According to r²SCAN+rVV10 on rescaled r²SCAN geometries, the F interstitial in cubic palladium (Pd) (space group Fm-3m) (HF and H<sub>2</sub> partial pressures of 1 bar each, compound formation neglected) (remark: not checked against measurements; run without spin, though r2SCAN would give the crystal moments) has a log10 of the solubility in F atoms per host atom (100 °C) of -55.0, a log10 of the solubility in F atoms per host atom (400 °C) of -32.4 and a log10 of the solubility in F atoms per host atom (800 °C) of -21.8.
At the r2SCAN level, Y on Al's site next to Zr on Al's site in α-Al2O3 (space group R-3c) (in its lowest form at each charge) (remark: not checked against measurements) shows a transition level above valence band (+1/0) of 5.21 eV, a pressure coefficient of the transition level's height above the valence band (+1/0) of 14 meV/GPa and a pressure coefficient of the transition level's depth below the conduction band (+1/0) of 36 meV/GPa.
At the RPBE//rev-vdW-DF2 level, the SiH<sub>2</sub>I–I bond-breaking step SiH<sub>2</sub>I<sub>2</sub>* → SiH<sub>2</sub>I* + I* on Si-terminated t-MoSi<sub>2</sub>(112) with 1.8 C<sub>6</sub>H<sub>6</sub> nm⁻² preadsorbed (surface cell area 1.65 nm²) (remark: not checked against measurements; an adsorbed state may be short-lived) shows a reaction energy (each species adsorbed separately) of -1.02 eV.
At the r²SCAN+rVV10 level, the band of the Si-Cl stretch of Cl bonded to Ir and Si (mixed with the symmetric Ir-Si stretch of SiH bonded to Cl and two Ir; the higher in wavenumber of 2 such; one mode per cell) at the reacting site before the step SiH2Cl* → SiH2* + Cl* (earlier: SiH2Cl2 dissociates at its bond to Cl) on bare Ir(111) surface (cell area 1.0 nm²) (remark: not checked against measurements; one H had left the Si atom beforehand, which the equation doesn't show) shows an infrared intensity (per cell, field normal to the surface) of 13 km/mol.
According to r²SCAN+rVV10, the band of the skeletal bend at CH bonded to two C and Ru (mixed with the skeletal bend at Ru bonded to five C and three Ru; bend of CH bonded to two C and Ru; the highest in wavenumber of 3 such; 2 modes per cell) at the reacting site after the step RuCp2 → Ru(C5H5)* + C5H5* on bare Ru(0001) surface (cell area 1.0 nm²) (remark: such values missed their lab check in r2SCAN+rVV10; the product may have lower forms) has a harmonic wavenumber (intensity-weighted mean) of 831 cm-1.
At the r²SCAN+rVV10 on rev-vdW-DF2 geometries level, an ordered monolayer of the phosphonic acid C12H27O3P (R-PO(OH)2 → RPO3* + H2, R = dodecyl) on pristine Pt(111) (remark: this kind of calculation missed its lab check) shows a packing density with the lowest energy per molecule (out of 3.75, 4.28 and 5) of 4.28 molecules/nm².
At the HSE06-D3//r²SCAN+rVV10 level, BF<sub>3</sub> on the rutile SnO<sub>2</sub> (110) surface, bare (undissociated, 0.78 molecules/nm²) (remark: not checked against measurements; depends on the slab's thickness; at best metastable, as a reacted form is lower in r2SCAN+rVV10) shows an adsorption energy (negative if bound) of -0.85 eV.
According to harmonic transition-state theory on rev-vdW-DF2, the splitting of COH* into OH* + C* on Si-terminated ZrSi<sub>2</sub>(021) (c < a < b axis setting) (remark: this method missed its lab check on barriers) has a log10 of the forward rate constant in s⁻¹ (200 °C) of 9.0, a log10 of the forward rate constant in s⁻¹ (300 °C) of 9.6, a log10 of the forward rate constant in s⁻¹ (400 °C) of 10.0 and a log10 of the backward rate constant in s⁻¹ (300 °C, per site at unit coverages) of -7.7.
According to r2SCAN, an O atom (bonded to 1 In, 1 Ga and 1 Zn at 1.83 to 2.16 Å) in amorphous oxide with a metal composition of In:Ga:Zn = 2:1:2 (defect-free, melt-quenched sample 6) (remark: such values missed their lab check; a learned potential made the glass) has a quadrupole coupling C_Q of ¹⁷O of 4.94 MHz and a field-gradient asymmetry η of 0.85.
According to HSE06 on r²SCAN geometries, an O atom (bonded to 4 Zn; 3.14 Å from the defect) at an O vacancy holding two H (charge +2; as one H on metal and a hydroxyl; the missing O was bonded to 1 In and 3 Zn; nearest metals Zn at 1.7 Å, In at 1.9 Å, Zn at 2.2 Å, Zn at 2.7 Å and In at 3.3 Å) in a-InZnO (In:Zn = 1:2) (remark: such values missed their lab check; a learned potential made the glass; the sign means little, as η is near 1) has a quadrupole coupling C_Q of ¹⁷O of 2.47 MHz.
According to r²SCAN+rVV10, anatase-phase TiO<sub>2</sub> with 1 Pb substituted for Ti and 2 H inserted interstitially in a cell of 16 formula units (most stable of the configurations tested, unstressed, C2 space group) (remark: not checked against measurements) has an effective coordination number of Pb of 6, a largest displacement of Pb from its ideal site of 0.05 Å, a largest displacement of O from its ideal site of 0.90 Å, a mean bond length of H of 0.970 Å, a shortest bond of H of 0.970 Å and an effective coordination number of H of 1.
According to PBEsol on HSE06 geometries, Sn on Ge's site next to a vacancy of Si in zinc-blende SiGe (space group F-43m) (an ordered alloy, charge -1, spin 1/2, about Cs symmetry, nucleus: Si with 3 Ge at 2.39 to 2.45 Å and 1 Sn at 2.73 Å, 4.29 Å from the atom with the most spin, mean of 2 alike) (remark: sensitive to the k-mesh; the isotropic part lacks core polarization) has an isotropic ²⁹Si hyperfine coupling a of -45.8 MHz and an axial ²⁹Si hyperfine coupling b (A∥ = a + 2b) of -6.65 MHz.
At the r2SCAN level, the As interstitial in orthorhombic lead zirconate (PbZrO<sub>3</sub>) (space group Pbam) shows a Bader charge of the As atom (defect charge +5) of 2.22 e, a Bader charge of the As atom (defect charge +3) of 1.42 e, a Bader charge of the As atom (defect charge +2) of 1.12 e, a Bader charge of the As atom (defect charge -1) of -0.35 e and a Bader charge of the As atom (defect charge -3) of -1.22 e.
According to r2SCAN, a Ga atom (bonded to 4 O; 3.38 Å from the defect) at an O vacancy (charge 0; the missing O was bonded to 3 Ga; nearest metals Ga at 1.4 Å, Ga at 1.7 Å, Ga at 2.3 Å, Ga at 3.3 Å and Ga at 3.4 Å) in amorphous Ga<sub>2</sub>O<sub>3</sub> (remark: not checked against measurements; a learned potential made the glass; includes a lasting rearrangement of the glass; with the core hole its sign may differ) has an initial-state Ga 1s binding-energy shift (relative to its element's mean in the defect-free film) of -0.12 eV and an initial-state Ga 1s binding-energy shift (relative to the same atom without the defect) of -0.13 eV.
According to r2SCAN, B on Si's site next to B on Si's site in 3C-SiC (space group F-43m) (3C polytype, charge -1, Cs symmetry, local vibrational mode: the 3rd highest of 4, mostly of atoms other than the defect's B and B, in a phonon gap) has a share of the mode's kinetic energy (on a C 1.76 Å from the defect's B, the higher in share of 2 such) of 0.28, a share of the mode's kinetic energy (on a C 1.76 Å from the defect's B, the lower in share of 2 such) of 0.21, a share of the mode's kinetic energy (on the defect's B with the longer distance to its nearest C) of 0.06, a share of the mode's kinetic energy (on a C 1.81 Å from the defect's B) of 0.06, a share of the mode's kinetic energy (on a C 1.67 Å from the defect's B) of 0.03 and a share of the mode's kinetic energy (on a C 1.66 Å from the defect's B, the higher in share of 2 such) of 0.03.
According to r2SCAN, a three-coordinated Si dangling-bond site (all three neighbours O) near the interface of SiO<sub>2</sub> on a Si(001) substrate, interface model 2 (2.6 Å into the amorphous SiO2 from interface 1, total charge 0, reaction: Si• + NH3 → Si-NH2 + H) (remark: one path at one site in one model; the bonds that change differ from those named; the released atom ends up bonded, not free; only one step of a longer route, starting from an intermediate; only H's modes are counted; not checked against measurements) has a zero-point correction to the forward barrier (with hydrogen) of -0.234 eV, a zero-point correction to the forward barrier (with deuterium) of -0.165 eV, a zero-point correction to the reverse barrier (with hydrogen) of 0.023 eV and a zero-point correction to the reverse barrier (with deuterium) of 0.017 eV.
At the B3LYP-D4/C-PCM level, the first transition state in the aqueous cleavage of the Si-H bond of Si(SiH3)3-H (a cluster model of silicon) by OH⁻ (6 further explicit waters, etchant at 1 mol/L, associative path; at this point: Si-O forms) shows a Si-H distance (bond to the leaving group) of 1.544 Å, a magnitude of the imaginary frequency of 112 cm-1, a Si-O distance (forming bond) of 2.320 Å and an angle between the forming bond and the bond to the leaving group of 178 degrees.
At the HSE06 level, interstitial Sn diffusion in rutile germanium dioxide (space group P4<sub>2</sub>/mnm) (path: the lowest for long-range travel along one line, charge +4) (remark: not checked against measurements) shows a lowest principal value of the saddle's elastic dipole less the ground state's orientation average (positive if it expands the crystal) of -13.1 eV, a middle principal value of the saddle's elastic dipole less the ground state's orientation average (positive if it expands the crystal) of -5.1 eV and a highest principal value of the saddle's elastic dipole less the ground state's orientation average (positive if it expands the crystal) of 15.1 eV.
At the RPBE//rev-vdW-DF2 level, the reaction Rh(C2H4)2(Cp)* → Rh(C2H4)2* + (Cp)* on Rh(111) precovered with 5.1 H per nm² (surface cell area 1.57 nm²) (remark: the path may rise further; any barrier to entering the layer is left out; only an estimate, as no saddle converged) shows an energy of the transition state relative to the gas-phase reactant of 1.37 eV.
At the r²SCAN ΔSCF on r²SCAN+rVV10 geometries level, an N atom (bonded to 2 C and Sn; N-C 1.44 Å, N-Sn 2.02 Å) of intact adsorbed Sn(NMe2)4 on pristine TiN (100) facet (areal coverage of 0.86 per square nanometer) (remark: not checked against measurements; at best metastable, as a reacted form is lower) shows an initial-state part of the N 1s shift (relative to N bonded to 2 C and Sn in gaseous Sn(NMe2)4, after adding the adsorbate-free surface's work function) of 0.34 eV.
According to optB88-vdW//rev-vdW-DF2, the reaction Al(dmap)(CH3)* → Al(CH3)* + dmap* on Al/Cu-terminated η2-CuAl(001) (axes b < c < a) (dmap: 1-dimethylamino-2-propoxide) (remark: the same calculation in rev-vdW-DF2 missed its lab check; DFT didn't follow the whole path) has an activation barrier from the adsorbed reactant of 0.85 eV.
At the HSE06 level, Cu on Zn's site next to S on O's site in wurtzite ZnO (space group P63mc) (charge 0, spin 1/2, about Cs symmetry, nucleus: S with 1 Cu at 2.22 Å and 3 Zn at 2.25 to 2.26 Å, part of the defect, 2.22 Å from the atom with the most spin) (remark: the isotropic part lacks core polarization) shows a principal ³³S hyperfine value (smallest in size) of 23.5 MHz, a principal ³³S hyperfine value (middle in size) of 23.6 MHz and a principal ³³S hyperfine value (largest in size) of 60.3 MHz.
At the harmonic transition-state theory on optB88-vdW//rev-vdW-DF2 level, the Langmuir–Hinshelwood step Ni(tmeda)Cl<sub>2</sub>* + Al(C<sub>2</sub>H<sub>5</sub>)<sub>3</sub>* → Ni(tmeda)Cl* + Al(C<sub>2</sub>H<sub>5</sub>)<sub>3</sub>Cl* on Al-terminated Ni<sub>2</sub>Al<sub>3</sub>(10-11) (tmeda: tetramethylethylenediamine) (remark: the same calculation in rev-vdW-DF2 missed its lab check on barriers; only an estimate, as no saddle converged; a reactant or product has no intact minimum) shows a log10 of the backward rate constant in s⁻¹ (300 °C, per site at unit coverages) of 4.3.
At the r²SCAN-D4//ωB97X-D3(BJ) level, gaseous Cu(NH2)2 (name: diamidocopper) (remark: not checked against measurements; the double hybrid and the other functionals disagree; this method's vertical and adiabatic electronic energies are in an impossible order, so at least one is poor) shows a vertical ionization energy of 8.05 eV.
According to r2SCAN, palladium at the Σ11 (332)[1-10] symmetric tilt boundary of body-centered cubic Mo (solute on the Mo site 1.9 Å away from the interface plane, boundary area of 0.93 nm² per solute atom) (remark: this method missed its lab check) has a segregation energy from a substitutional site in bulk Mo (negative if bound) of -1.14 eV.
According to binary-encounter-Bethe (BEB) theory on G0W0 levels//ωB97X-D3(BJ), gaseous GaHI (name: hydridoiodogallium) (remark: not checked against measurements) has an electron-impact ionization rate coefficient (Maxwellian electrons, kT = 2 eV) of 6.6e-16 m³/s, an electron-impact ionization rate coefficient (Maxwellian electrons, kT = 3 eV) of 4.3e-15 m³/s, an electron-impact ionization rate coefficient (Maxwellian electrons, kT = 5 eV) of 2.2e-14 m³/s and an electron-impact ionization rate coefficient (Maxwellian electrons, kT = 10 eV) of 9e-14 m³/s.
According to r²SCAN+rVV10//rev-vdW-DF2, the CH<sub>3</sub>OH* → CH<sub>3</sub>* + OH* step on Al-terminated D0₂₃ ZrAl<sub>3</sub>(110) (remark: not checked against measurements) has a reaction energy (each species adsorbed separately) of -1.89 eV.
According to ωB97M-V//ωB97X-D3(BJ), the electron-induced dipolar dissociation of gaseous V(NCO)<sub>4</sub> into V(NCO)<sub>3</sub>⁺ and NCO⁻ (remark: not checked against measurements) has a thermochemical threshold energy at 0 K of 8.30 eV.
At the HSE06 level, a Ti substitutional on Hf next to a La substitutional on Hf in HZO (HfZrO<sub>4</sub>) (space group Pc) (polar orthorhombic phase, Hf and Zr in alternate (001) planes, charge 0, spin 1/2, about C1 symmetry, nucleus: Zr with 7 O at 2.03 to 2.29 Å, 2.26 Å from the atom with the most spin) (remark: a lower, rearranged state exists) shows a net spin on the atom (in its Voronoi cell) of -0.005 electrons, a net s spin on the atom (in its PAW sphere) of -0.001 electrons and a net d spin on the atom (in its PAW sphere) of -0.004 electrons.
According to PBE0-D3(BJ)//ωB97X-D3(BJ), the gas-phase protolysis Ti(N(CH3)2)3Cp + HI → Ti(N(CH3)2)3I + CpH (remark: the same calculation in ωB97M-V missed its lab check on activation energies; a far lower saddle may exist) has an activation enthalpy at 298 K (from separated reactants, singlet path) of 82.0 kJ/mol.
According to r²SCAN+rVV10, a surface Ge atom (bonded to 3 Ge, and to C of the adsorbate; 0.4 Å below the adsorbate-free surface's top heavy atom) beside intact adsorbed hexafluorobutadiene on bare Ge(100) in the p(2×2) buckled-dimer reconstruction (areal coverage of 0.78 per square nanometer) has a shortest bond length Ge-Ge of 2.46 Å, a longest bond length Ge-Ge of 2.60 Å and a bond length Ge-C (to the adsorbate) of 2.05 Å.
According to TASK on r²SCAN+rVV10 geometries, a shorted FeCAP made of (001)-oriented Pca21 HfO<sub>2</sub> and W(110) electrodes (8 cation planes thick, bcc W strained to fit the film, abrupt single-domain model, polarization counted from cubic fluorite, with 1/2 O removed for each outermost cation at its top interface) (remark: not checked against measurements; such voltages were far off in lab checks, mostly with the wrong sign) has a built-in voltage (top electron barrier minus bottom, at zero displacement field) of -0.44 V.